Calculated properties

orthorhombic TaNbO5 (space group Pmn2_1, No. 31), As_O (next to 2 Nb and 1 Ta), 1 in 20 by DFT (PBE) (remark: doubtful: the moment doesn't fit the electron count, so bands are partly filled on this k-mesh) → total magnetization of the cell 0.623 Bohr magnetons, maximum local spin moment 0.160 Bohr magnetons
NaH6TeO6F (space group R3), neutral H interstitial, 30-atom cell by mBJ → total magnetization of the cell 1 Bohr magnetons, maximum local spin moment 0.218 Bohr magnetons
Zn2SnGeO6 (space group R3), Li substituting for Zn (3-fold site), 25% Li by DFT-LDA → total magnetization of the cell 0.997 Bohr magnetons, maximum local spin moment 0.090 Bohr magnetons
rhombohedral Ca2SeTe (space group R-3m, No. 166), As_Se, 1 in 7 by optB88-vdW (remark: doubtful: the moment doesn't fit the electron count, so bands are partly filled on this k-mesh) → total magnetization of the cell 0.746 Bohr magnetons, maximum local spin moment 0.344 Bohr magnetons